Simulation summary

At the DFT (r2SCAN) level, Li2LaGdF8 (I-4, No. 82) shows a number of electrons in occupied 5d states per La atom of 0.9, a La 5d-band center vs. VBM (occupied states) of -2.10 eV, a number of electrons in occupied 4f states per La atom of 0.2, a La 4f-band center vs. VBM (occupied states) of -1.31 eV, a number of electrons in occupied 5d states per Gd atom of 0.9 and a Gd 5d-band center vs. VBM (occupied states) of -2.11 eV.
At the r2SCAN+rVV10 level, RbAgPtCl6 (P312) shows a number of electrons in occupied 3p states per Cl atom of 5.4 and a Cl 3p-band center vs. VBM (occupied states) of -2.67 eV.